First-principles data

- reaction chd* → cyclo[CH2CHCHCHCHCH]* + H* on Rh(111) precovered with 1.9 acac per nm², 1.57 nm² cell, acac: acetylacetonate, chd: 1,3-cyclohexadiene: r2SCAN+rVV10//rev-vdW-DF2 (remark: the same calculation in rev-vdW-DF2 missed its lab check on clean surfaces' barriers; the slab's lower magnetic state isn't used) activation barrier from the adsorbed reactant 0.15 eV
- gas-phase oxidative addition of Cl2 to Rh(Me-amd)(CO)2, giving Rh(Me-amd)Cl2(CO)2, Me-amd: N,N'-dimethylacetamidinate: PBE0-D3(BJ)//ωB97X-D3(BJ) (remark: the same calculation in ωB97M-V missed its lab check on transition metals' reaction enthalpies; a species has a lower, rearranged form; the path may end in a higher isomer of the product) reaction enthalpy at 298 K -203.1 kJ/mol
- the gas-phase protolysis NbH3Cp2 + HCOOH → NbH3(HCOO)Cp + CpH: ωB97X-D3(BJ) Nb-O distance (new bond in the first product) 2.17 Å, Nb-O Mayer bond order (new bond in the first product) 0.85, Hirshfeld charge on the Nb in the first product 0.56 e, H-C distance (new bond in the second product) 1.11 Å, H-C Mayer bond order (new bond in the second product) 0.92
- Si substituting for W in amorphous W64B20N16, mean value over the sites sampled: RPBE on r2SCAN geometries (remark: not checked against measurements; a learned potential made the glass; sites were chosen for an easy hop of the host's atom) barrier to hop into a neighbouring W vacancy 0.26 eV
- bare Ru(0001), band of the antisymmetric Mo-F stretch of F bonded to Mo and Ru (the higher in wavenumber of 2 such; one mode per cell) at the reacting site after the step MoF6 → MoF5* + F*, 1.0 nm² cell: rev-vdW-DF2 (remark: not checked against measurements; the product may have lower forms) infrared intensity (per cell, field normal to the surface) 0.0 km/mol
- gaseous Ni(CO)2(OH2), name: aquadicarbonylnickel: binary-encounter-Bethe (BEB) theory on Hartree-Fock orbitals with an ωB97M-V threshold (remark: not checked against measurements; its ionization threshold is unsure) total electron-impact ionization cross section at 8 eV 0.0595 Å², total electron-impact ionization cross section at 10 eV 0.335 Å², total electron-impact ionization cross section at 12 eV 0.692 Å², total electron-impact ionization cross section at 15 eV 1.28 Å²
- gaseous HfH(NMe2), name: (dimethylamido)hydridohafnium: binary-encounter-Bethe (BEB) theory on G0W0 levels//ωB97X-D3(BJ) (remark: not checked against measurements; the spin-orbit correction may lower a closed shell slightly too much) peak total electron-impact ionization cross section 15.4 Å², electron energy at the peak of the ionization cross section 62 eV
- a-HfO2 terminated by OH at an areal density of 6.7 nm⁻², band of the Hf-Cl stretch of Cl bonded to Hf (mixed with the antisymmetric Hf-O stretch of OH bonded to two Hf; Hf-O stretch of OH bonded to two Hf; 2 modes per cell) at the reacting site before the step O-H* + O-HfCl3* → (O)2HfCl2* + HCl (earlier: HfCl4 binds at O-H and loses Cl as HCl), lateral cell size 1.2 nm²: r2SCAN+rVV10 (remark: such values missed their lab check in r2SCAN+rVV10; one small patch, and a learned potential made the glass; less sure, as it couples to atoms that were held) harmonic wavenumber of the band's lowest mode 367 cm-1, harmonic wavenumber of the band's highest mode 373 cm-1
- Ga–As bond oxidation in GaCl2(H2O)-AsH2 (GaAs cluster model) by aqueous Br2, 3 more waters included explicitly, 1 mol dm⁻³ etchant, oxidation proceeds stepwise: ωB97M-V/SMD//B3LYP-D4 (remark: this method missed its lab check; the metal has fewer neighbors than in many solids, so may react far more easily than its film; the metal may hold too few waters; ωB97M-V's barriers on metals are below measured ones) gas-phase electronic part of the Gibbs energy barrier at 25 °C -116.8 kJ/mol, continuum solvation part of the Gibbs energy barrier at 25 °C 70.3 kJ/mol, zero-point part of the Gibbs energy barrier at 25 °C 2.6 kJ/mol, thermal enthalpy part of the Gibbs energy barrier at 25 °C 1.4 kJ/mol, entropic (-TΔS) part of the Gibbs energy barrier at 25 °C 52.0 kJ/mol
- O at an interstitial site in low-density amorphous InGaZnO4, ρ = 5.53 g cm⁻³, charge 0, as a peroxide ion, with O bonded to Zn at 2.06 Å, Ga at 2.28 Å, In at 2.38 Å, and O bonded to Zn at 2.01 Å, In at 2.19 Å: r2SCAN meta-GGA (remark: a learned potential made the glass) O-O bond length 1.495 Å, highest harmonic wavenumber of the defect's atoms, with the host held 833 cm-1, mean Bader charge of that O -0.70 e
- Se(NiPr2) + Cl⁺ + 2e⁻ channel in the electron ionization of gas-phase SeCl(NiPr2): CCSD(T)//ωB97X-D3(BJ) (remark: not checked against measurements) thermochemical threshold energy at 0 K 15.39 eV
- reaction Si2H6* → SiH3SiH2* + H* on Si-terminated MnP-type RhSi(011) (axes b < a < c) precovered with 4.4 CH2CHCH2 per nm², simulation cell of 1.58 nm² in the surface plane: rev-vdW-DF2 (remark: the barrier may be too high, as the path starts above the reactants' lowest state; the layer rearranges into a higher form than its reference, and a lower one may exist; the saddle is mainly another motion than the bond's breaking) Si-H distance in the transition state (breaking bond) 1.57 Å, magnitude of the transition state's imaginary frequency (rigid slab) 24 cm-1, net Bader charge on the adsorbate in the transition state 0.00 e, zero-point correction to the forward barrier -0.02 eV
- pristine tantalum (110) substrate, intact adsorbed acetylacetone (enol), adsorbate coverage of 0.81 per nm²: r2SCAN on r2SCAN+rVV10 geometries work function with the adsorbate 3.86 eV
- an interstitial O2 molecule in amorphous In-Ga oxide (In:Ga = 1:5), at a site beside a void where it rests at charge 0 as a triplet O2 molecule, with O bonded to In at 2.55 Å, and O bonded to no metal: HISS (remark: a learned potential made the glass; not checked against measurements, and a related check on crystals missed; one site in one model; includes a lasting rearrangement of the glass) transition level below conduction band (0/-2) 1.41 eV, transition level below conduction band (0/-1) 1.59 eV
- bare 4H-SiC(11-20), etch step CH2F2(g) → CH2 (on 1 Si) + 2 F (each on 1 Si) (CH2F2 breaking its C-F bond), 1.07 nm² cell: RPBE//r2SCAN+rVV10 (remark: not checked against measurements; its electronic state is in doubt) reaction energy (from the separated reactants to the product) -2.30 eV
- hydroxylated monoclinic ZrO2(001), with 7.5 bridging OH per nm², after replacing 0.9 OH per nm² by F, reaction OH(surface) + 1/2 F2(g) → F(surface) + 1/2 O2(g) + 1/2 H2(g), 1.07 nm² cell: rev-vdW-DF2//r2SCAN+rVV10 (remark: not checked against measurements) mean reaction energy (from zero up to this coverage) -0.75 eV